First-principles data

Bi2Te3 in C2/m
functional: r2SCAN+D3(BJ)
cell length a: 7.609 Å
lattice parameter b: 4.391 Å
lattice constant c: 10.78 Å
theoretical density: 7.599 g/cm³
average nearest-neighbor distance: 3.097 Å
mean nearest-neighbour (NN) distance of tellurium for a coordination number of 3: 3.124 Å
expt.: Bi2Te3 (R-3m): density 7.8587 g/cm³

Tl2AsPF8 in C2
functional: PBEsol
G_VRH: 3.63 GPa
Young's modulus (Voigt–Reuss–Hill average): 10.07 GPa
maximum phonon frequency at Γ (simulation cell): 747.6 cm⁻¹
E_mix (ref. TlAsF4 and TlPF4, both C2): 4.100 meV atom⁻¹
Poisson's ratio (Voigt–Reuss–Hill average): 0.389
speed of sound (longitudinal, polycrystalline): 2.006 km/s